DFT results

ordered Ba2SeBr0.5Cl1.5 (space group Cm); DFT (PBEsol); εs: 10
SrSnF6 (space group R-3m); DFT (PBEsol); εs: 18
MgCl2 (magnesium chloride) (space group I-42d); N12 (remark: doubtful: it relaxed to a cell whose proportions differ from the given one's by over 8%); εs: 3
MgZn3STe3 (space group R3m), on the lattice of CdZn3STe3; r2SCAN meta-GGA; εs: 10
CsAgMgTe2 (space group I-4m2), -1.5% uniaxial strain along [100]; PBEsol+D3(BJ)-ATM; εs: 10
CsInI2 (space group R-3m); DFT (PBEsol); εs: 12
ordered Cs0.5Rb0.5AsF4 (space group C2); DFT (PBEsol); εs: 7
ordered Cs1.5Rb0.5Te (space group P-4m2), biaxially strained by +1.5% in the (001) plane, cell otherwise fixed; r2SCAN meta-GGA; εs: 6